Computed values

Task: estimate the r2SCAN on HSE06 geometries result for a lead atom occupying a hafnium lattice site (PbHf) in baddeleyite-type HfO2 (charge +1, spin 1/2, about C1 symmetry, nucleus: Pb with 7 O at 2.10 to 2.35 Å, part of the defect, 2.35 Å from the atom with the most spin).
Answer: Voronoi spin population of the atom -0.004 electrons

Q: What does DD-PBE0 on HSE06 geometries give for a boron atom occupying a silicon lattice site neighboring a vanadium atom occupying a silicon lattice site in 4H-SiC in P6_3mc, #186 (4H polytype, charge -1, spin 1/2, on the hexagonal site of Si and the quasi-cubic site of Si, about C1 symmetry, nucleus: V with 4 C at 1.95 to 2.02 Å, part of the defect and with the most spin)?
A: The Voronoi spin population of the atom is 0.984 electrons.